## SiH3SiH2SiH2 adsorbed on Si-terminated CoSi2(111) precovered with 2.7 Me-amd per nm², 1.49 nm² cell, Me-amd: N,N'-dimethylacetamidinate
rev-vdW-DF2 results
remark: the layer has a lower arrangement that the search missed
adsorbate net charge from Bader charge analysis: -0.22 e
work function shift upon adsorption: 0.63 eV
largest harmonic frequency of the adsorbed species: 2131 cm⁻¹

## amorphous oxide with a metal composition of In:Ga:Zn = 1:3:6, Zn atom (bonded to 5 O; 3.51 Å from the defect) at an O vacancy holding one H (charge -1; as H on metal; the missing O was bonded to 1 Ga and 2 Zn; nearest metals Ga at 1.8 Å, Zn at 1.9 Å, Zn at 2.5 Å, Ga at 2.9 Å and Zn at 3.4 Å)
LAK on r2SCAN geometries results
remark: such values missed their lab check; a learned potential made the glass; it may ionize in a larger cell; metals trap two of the electrons, and in HSE06 such forms are almost never as stable as charge +1
⁶⁷Zn quadrupole coupling C_Q (eQV_zz/h): 17.9 MHz

## amorphous oxide with a metal composition of In:Ga:Zn = 1:3:2, H atom (neighbours Zn at 1.58 Å (which has 2 O), Ga at 1.83 Å (4 O); nearest O at 2.31 and 2.37 Å) at an O vacancy with one H 2.6 Å away (charge -1; as H on metal; the missing O was bonded to 1 Ga and 3 Zn; the metals nearest to the vacant site are Ga at 1.5 Å, Zn at 1.7 Å, Zn at 1.8 Å, Zn at 3.0 Å and Ga at 3.3 Å)
LAK on r2SCAN geometries results
remark: such values missed their lab check, which had only other elements; a learned potential made the glass; metals trap two of the electrons, and in HSE06 such forms are almost never as stable as charge +1
²H quadrupole coupling constant C_Q: 0.080 MHz
η<sub>Q</sub>: 0.18

## ZnO, (H<sub>i</sub> + N<sub>O</sub>) complex, net spin 1 μB at charge +3 and 0 μB at charge +2
HSE06 + one-dimensional multiphonon theory results
remark: one charge is never the lowest (negative U); the pair isn't bound at some charges; the repulsion is overstated; such values missed their lab check badly, and real capture can be far faster
direct multiphonon hole capture cross-section at room temperature, charge state +2: 8.2e-23 cm²
direct multiphonon hole capture cross-section at 450 K, charge state +2: 2.4e-21 cm²
hole capture coefficient C<sub>p</sub> at room temperature by direct multiphonon capture, initial charge state +2: 7.4e-16 cm³/s
E<sub>a</sub> of the hole-capture cross-section σ<sub>p</sub>(T) around 300 K (initial charge state q = +2): 0.24 eV

## Ni<sub>30</sub>Al<sub>45</sub>N<sub>25</sub> in amorphous form, melt-quenched
PBEsol results
remark: its elements have begun to separate, so it may depend on the cell's size; not fully relaxed; a learned potential made the glass
N(E<sub>F</sub>): 0.32 states/(eV atom)

## free sheet of graphene, one impact of a neutral 5 eV Cl atom, incident along the normal, aimed at a point 0.1 Å from the highest C atom, on a line that passes 0.10 Å from C at the top and 1.36 Å from C at the top, slab at 0 K
r2SCAN molecular dynamics results
remark: not checked against measurements; one trajectory, not a mean
energy along the normal that the reflected Cl lacks to escape: 0.08 eV
lateral kinetic energy of the reflected Cl (as it comes clear): 0 eV

## H-capped Si(111) (every first-layer Si bearing a single H), ordered monolayer of the alkene C9H10 (Si-H* + R-CH=CH2 → Si-CH2CH2R*, R = benzyl), 3.91 molecules per nm², 2 per cell
r2SCAN+rVV10 on rev-vdW-DF2 geometries results
remark: this kind of calculation missed its lab check; such changes were mostly too negative
ΔΦ (vacuum level shift, no band bending): -0.64 eV

## amorphous InGaZn<sub>4</sub>O<sub>7</sub> with an amorphous Al<sub>2</sub>O<sub>3</sub> overlayer, O atom (bonded to 1 H at 0.97 Å and 3 Al at 1.91 to 1.98 Å; bonded to the added H; 1.8 Å into the amorphous Al2O3 from the interface) at interstitial H (charge +1; 1.1 Å into the amorphous Al2O3 from the interface) in a stack
PBEsol ΔSCF on HSE06 geometries results
remark: atoms' shifts narrowly missed their lab check; one small model of the interface
O 1s binding energy shift relative to the average inside the defect-free amorphous Al<sub>2</sub>O<sub>3</sub>: 1.97 eV
O 1s initial-state shift with respect to the average binding energy in the interior of the amorphous Al<sub>2</sub>O<sub>3</sub> without the defect: 1.61 eV
final-state relaxation component of the oxygen 1s photoemission shift from the average line inside the amorphous Al<sub>2</sub>O<sub>3</sub> before the defect is introduced: 0.36 eV

## orthorhombic IrSi [Pnma], F<sub>i</sub> defect, F takes a site of Si and pushes that atom out, under 1 bar each of HF and H2, if no compound forms
RPBE on rescaled r2SCAN geometries results
remark: not checked against measurements
log₁₀ solubility of F (F/host atomic ratio) at 100 °C: -52.7
log₁₀ solubility of F (F/host atomic ratio) at 400 °C: -31.3
log₁₀ solubility of F (F/host atomic ratio) at 800 °C: -21.3

## δ-phase ZnCl<sub>2</sub>(100), ligand transfer Cl* + Sn(acac)2 → acac* + SnCl(acac), which hands acac to a top Zn atom (originally bonded to 4 Cl), 1.82 nm² cell
r2SCAN+rVV10 results
remark: the product has a lower form
bond length of the newly formed O–Zn bond in the product state: 1.98 angstrom

## sapphire (Al<sub>2</sub>O<sub>3</sub>), (Ge<sub>Al</sub> + C<sub>O</sub>) complex, charge +1, spin 1, about C1 symmetry, nucleus: O with 4 Al at 1.86 to 2.00 Å, 2.65 Å from the atom with the most spin
r2SCAN on HSE06 geometries results
remark: in a test radical the isotropic part was over 25% off the all-electron value
a<sub>iso</sub>(¹⁷O): -10.6 MHz
anisotropic part b of the ¹⁷O hyperfine interaction (A∥ = a<sub>iso</sub> + 2b): -5.21 MHz

## aqueous conversion of [La(C4H3O6)(H2O)6] (tricapped trigonal prismatic, singlet, ligand bound by 1 alcohol O, 1 alcohol OH and 1 carboxyl O, protonated at coordinated alcohol O) to [La(C4H3O6)(H2O)5] (dodecahedral, singlet, ligand bound by 1 alcohol O, 1 alcohol OH and 1 carboxyl O, protonated at coordinated alcohol O), balanced by liquid water; ligand, in any protonation state: L-tartrate
PBE0-D3(BJ)/SMD//B3LYP-D4 with no outer waters results
remark: not checked against measurements
standard Gibbs energy change (ΔG°, 25 °C): -6.2 kJ mol⁻¹

## cleavage of RuF5* into RuF4* and F* on CsCl-structured RuSi(110) with Ru/Si termination and 14.4 preadsorbed Si per nm², 0.97 nm² surface supercell
harmonic transition-state theory on r2SCAN+rVV10//rev-vdW-DF2 results
remark: the same calculation in rev-vdW-DF2 missed its lab check on clean surfaces' barriers; no saddle was found on the path; may be too fast, as any rise to the separated fragments isn't counted; further bonds break past the saddle
log10 of the reaction probability per incident gas molecule at 300 °C: 0.0

## amorphous Ga-Zn-O with Ga:Zn = 5:1, O atom (bonded to 3 Ga; 2.74 Å from the defect) at an O vacancy (charge +2; the missing O was bonded to 3 Ga; nearest metals Ga at 2.0 Å, Ga at 2.1 Å, Ga at 2.7 Å, Ga at 2.7 Å and Zn at 3.2 Å)
r2SCAN results
remark: such values missed their lab check; a learned potential made the glass
¹⁷O quadrupolar coupling constant C_Q: 4.48 MHz
η<sub>Q</sub>: 0.48

## gas-phase reaction Zr(NiPr2)(OMe)3 → ZrH(OMe)3 + iPrN=CMe2
transition-state theory on PBE0-D3(BJ) results
remark: not checked against measurements; the saddle lies below the separated products
lg(k∞/s⁻¹) at T = 300 °C: -2.1
lg(k∞/s⁻¹) at T = 400 °C: 0.2

## cation-codoped polar orthorhombic ZrO<sub>2</sub> containing Al (6.25% of cation sites) and Ta (6.25% of cation sites), (001) film at 0% biaxial strain, one quasi-random Zr28Al2Ta2O64 cell, uniform polarization reversal with the polar and spacer layers swapping roles
PBEsol results
remark: not checked against measurements
ΔE<sub>sw</sub> (switching barrier): 29.7 meV per formula unit
reaction energy of polarization switching, E<sub>final</sub> − E<sub>initial</sub>, without dopant rearrangement: 8.3 meV per formula unit
c-axis spontaneous polarization, half the polarization change on switching: 47.9 μC cm⁻²

## amorphous oxide with a metal composition of In:Ga:Zn = 5:1:3, H atom (of a hydroxyl; nearest O at 0.998 and 1.68 Å; its O has In at 2.18 Å (which has 5 O), In at 2.20 Å (6 O), Zn at 2.38 Å (5 O)) at interstitial H (charge +1; as a hydroxyl; nearest metals Zn at 2.4 Å, Ga at 2.4 Å, In at 2.4 Å, In at 2.5 Å and Zn at 2.6 Å)
HSE06 on r2SCAN geometries results
remark: such values missed their lab check, which had only other elements; a learned potential made the glass
²H quadrupole coupling constant C_Q: 0.193 MHz
η<sub>Q</sub>: 0.07

## inward diffusion of O at the Cu(111) surface, the most weakly bound atom of an adsorbed layer of 9.9 O atoms/nm² (5 per cell), with the others left on the surface, from its most stable site up to 2.15 Å deep to that 2.15 to 4.3 Å deep
RPBE on rescaled rev-vdW-DF2 geometries results
remark: not checked against measurements; the layer reconstructs the surface, and other reconstructions may be lower; a host atom moved far off its site; metastable, as a structure with a displaced host atom lies lower; a whole plane shifted sideways, so it may depend on the slab's size; the saddle leads to a state with a displaced host atom
ZPE-uncorrected overall barrier: 0.13 eV

## monoclinic ZrO<sub>2</sub>, (H<sub>i</sub> + Sc<sub>Zr</sub>) complex, charge +1, spin 1/2, about C1 symmetry, nucleus: O with 3 Zr at 2.06 to 2.17 Å, 2.8 Å from the atom with the most spin
r2SCAN on HSE06 geometries results
remark: a lower, rearranged state exists
quadrupolar coupling constant χ of oxygen-17: 0.72 MHz
atomic spin population (Voronoi partitioning): 0.038 electrons

## amorphous In-Ga-O with In:Ga = 1:2, Ga atom (bonded to 4 O at 1.85 to 1.88 Å) (the higher in coupling of 2 such), defect-free, quenched sample 3
r2SCAN with semicore states results
remark: such values missed their lab check; a learned potential made the glass
C_Q (e²qQ/h) of ⁷¹Ga: 18.4 MHz

## cubic Ir [Fm-3m], Ti-H pair (Ti on Ir's site and interstitial H), 108-site supercell, 4.30 Å apart, sharing 1 host neighbour, H beside 6 Ir
r2SCAN results
shortest H-Ir interatomic distance: 1.95 angstrom

## amorphous In-Zn-O with In:Zn = 2:1, Zn atom (bonded to 3 O and 1 H; to 4 O without the defect; 1.75 Å from the defect) at interstitial H (charge -1; as H on metal; nearest metals Zn at 1.6 Å, Zn at 1.8 Å, Zn at 2.9 Å, In at 2.9 Å and In at 3.1 Å)
r2SCAN results
remark: such values missed their lab check; a learned potential made the glass; usually not the lowest form at this charge
⁶⁷Zn quadrupole coupling C_Q (eQV_zz/h): -13.7 MHz
η<sub>Q</sub>: 0.85

## bare Co(0001), Cl atom (in Cl4Ta; bonded to Ta, and to 2 Co of the surface; one of 2 alike) of the adsorbed product of the step TaCl5 → TaCl4* + Cl*, coverage 1.19 per nm²
r2SCAN+rVV10 results
remark: the product may have lower forms
Cl–Ta bond length: 2.40 angstrom
smallest r(Cl–Co) to a substrate atom: 2.61 angstrom
max. Cl-Co bond length (adsorbate-substrate): 2.66 angstrom
z coordinate relative to the highest non-hydrogen atom of the slab without adsorbate: 2.4 angstrom

## cubic Rh [Fm-3m], step along [1-12] on the (110) surface, unreconstructed, one layer high, from the vicinal (11 9 -1) surface with terraces 10.9 Å wide
RPBE on rescaled PBEsol geometries results
remark: the same calculation in r2SCAN+rVV10 missed its lab check
ledge formation energy per edge repeat unit: 233 meV
step line energy: 49.4 meV/Å

## cubic MgZn<sub>3</sub>Se<sub>4</sub> [P-43m], Rh<sub>Mg</sub> defect, an ordered alloy
DD-RSH-CAM results
d<sub>min</sub>(Rh–Se), q = -1: 2.52 angstrom
magnitude of the Rh displacement from its lattice site for defect charge -1: 0.27 angstrom

## step NH<sub>3</sub>* → NH<sub>2</sub>* + H* on COD-precovered Ru(0001) (1.3 COD/nm²), 1.59 nm² cell, cod: 1,5-cyclooctadiene
RPBE//rev-vdW-DF2 results
remark: the clean surface's cell may differ in width
difference in gas-referenced transition-state energy between the covered and clean surfaces (covered − clean): 0.18 eV

## TMS-functionalized α-cristobalite SiO<sub>2</sub>(101) with 2.4 O-TMS and 2.4 OH per nm², O atom (in a molecule with no bond to the surface; bonded to C and Si; one of 3 alike) of intact adsorbed Si(nPr)(OMe)3, coverage 0.61 per nm²
PBEsol ΔSCF on r2SCAN+rVV10 geometries results
remark: its lab check passed, but had no case like this; one of several forms of this termination
O 1s BE (vs. E<sub>vac</sub> of the adsorbate-free surface, one-point calibration to experiment): 537.43 eV
binding energy offset of the oxygen 1s photoemission peak from the substrate's own peak: 0.20 eV

## GaAs, (Si<sub>As</sub> + O<sub>As</sub>) complex, charge 0, Cs symmetry, local vibrational mode: the highest of 6
r2SCAN results
harmonic vibrational frequency: 415 cm⁻¹
harmonic wavenumber for a supercell of 64 lattice sites with single-k-point sampling: 419 cm⁻¹
harmonic vibrational frequency with silicon-30 substituted for the defect's silicon-28 atom: 404 cm⁻¹

## anatase TiO<sub>2</sub>, (F<sub>O</sub> + Al<sub>Ti</sub>) complex, charge +1, spin 1/2, about C1 symmetry, nucleus: Al with 5 O at 1.84 to 1.94 Å and 1 F at 1.90 Å, part of the defect, 1.94 Å from the atom with the most spin
HSE06 results
remark: a lower, rearranged state exists; the sign means little, as η is near 1
²⁷Al quadrupolar coupling constant: -3.43 MHz
quadrupolar asymmetry parameter η<sub>Q</sub>: 0.95

## tetragonal (P42/nmc) Hf0.25Zr0.75O2 with Ti on 3.12% of the cation sites, stress-free, one quasi-random Zr24Hf7TiO64 cell
HSE06 on r2SCAN+rVV10 geometries results
remark: not checked against measurements
calculated electronic band gap (counting any defect levels): 5.2 eV

## amorphous Si3N4 with 4.3 NH2 and 4.3 NH per nm², reaction N-H* + InMe3 → N-InMe2* + CH4 (first ligand exchange), 1.16 nm² cell
r2SCAN+rVV10 results
remark: one patch of a glass that a learned potential made
zero-point vibrational energy (ZPVE) correction to the barrier from the adsorbed state: -0.14 eV
zero-point energy correction to the transition-state energy relative to the separated reactants: -0.09 eV
zero-point correction to the adsorption energy of the unreacted molecule: 0.05 eV

## 3C-SiC [F-43m], Ni<sub>Si</sub> defect, 3C polytype, charge +1, spin 1/2, about C3v symmetry, nucleus: Si with 4 C at 1.88 to 1.89 Å, 3.07 Å from the atom with the most spin, mean of 3 alike
PBEsol on HSE06 geometries results
atomic spin population (Voronoi partitioning): 0.009 electrons